Simulation summary

As2O2Cl6 (C2/m) was studied in r2SCAN+rVV10, where its density equals 2.58 g/cm³, its energy above competing phases equals 21 meV/atom and its cohesive energy equals 2.79 eV/atom.
Within r2SCAN+rVV10, monoclinic BClF4O2 (Cc) is found to have a density of 2.57 g/cm³, an energy above competing phases of -36 meV/atom and a cohesive energy of 3.82 eV/atom.
Within r2SCAN, rocksalt chromium nitride (Fm-3m) is found to have a density of 6.12 g/cm³, an energy above competing phases of 32 meV/atom, a cohesive energy of 4.97 eV/atom and a states at Fermi level of 0.03 per eV per atom. In the lab, it shows a density of 6.1 g/cm³ (B1, X-ray density) and a cohesive energy of 5.15 eV per atom (rock-salt).
rhombohedral calcium stannate (R-3) was studied in r2SCAN, where its density equals 5.14 g/cm³ and its cohesive energy equals 5.26 eV/atom. Measurements on CaSnO3 (perovskite type, Pnma) find a density of 5.572 g/cm³ (X-ray cell volume).
Y2ScH3Te3 (P63/mmc) was studied in r2SCAN+rVV10, where its density equals 6.05 g/cm³, its energy above competing phases equals 57 meV/atom and its cohesive energy equals 4.27 eV/atom.
trigonal LiSbSe3Sn (P3m1) was studied in r2SCAN+rVV10, where its density equals 5.50 g/cm³, its energy above competing phases equals 29 meV/atom and its cohesive energy equals 3.27 eV/atom.
La2ReO6 (I4/mmm) was studied in PBE, where its density equals 7.33 g/cm³, its cohesive energy equals 6.53 eV/atom and its states at Fermi level equals 0.39 per eV per atom.
monoclinic Li5Ni8Al5O18 (lithium nickel aluminum oxide) (Pm) was studied in r2SCAN+U, where its density equals 4.84 g/cm³ and its energy above competing phases equals 37 meV/atom.
Within PBE, hexagonal SrAu3 intermetallic (P6_3/mmc) is found to have a density of 11.88 g/cm³, an energy above competing phases of 99 meV/atom, a cohesive energy of 3.19 eV/atom and a states at Fermi level of 0.34 per eV per atom.
cubic LaPtAl intermetallic (P2_13) was studied in r2SCAN, where its density equals 8.25 g/cm³, its cohesive energy equals 5.50 eV/atom and its states at Fermi level equals 0.431 per eV per atom.
hexagonal CaMnPb intermetallic (P-62m) was studied in r2SCAN, where its density equals 6.55 g/cm³, its energy above competing phases equals 60 meV/atom, its cohesive energy equals 3.09 eV/atom and its states at Fermi level equals 0.05 per eV per atom.
rhombohedral cesium tin chloride (R-3c) was studied in PBE, where its density equals 2.73 g/cm³, its energy above competing phases equals 20 meV/atom and its cohesive energy equals 3.11 eV/atom. In the lab, CsSnCl3 (monoclinic, P21/c) shows a density of 3.46 g/cm³ (single crystal, X-ray density).
Within r2SCAN+rVV10, trigonal SrMg2Bi2 intermetallic (P-3m1) is found to have a density of 5.82 g/cm³, an energy above competing phases of -105 meV/atom and a cohesive energy of 2.89 eV/atom.
tetragonal Tl2Cd3Se4 (thallium cadmium selenide) (P-4m2) was studied in r2SCAN+rVV10, where its density equals 6.83 g/cm³, its energy above competing phases equals 34 meV/atom and its cohesive energy equals 2.76 eV/atom.
Within r2SCAN+rVV10, tetragonal Ba2BrInO3 (P4/nmm) is found to have a density of 6.18 g/cm³, an energy above competing phases of -29 meV/atom and a cohesive energy of 5.00 eV/atom.
Rb2Ti2O5 (C2/m) was studied in r2SCAN+U, where its density equals 3.84 g/cm³ and its energy above competing phases equals -14 meV/atom.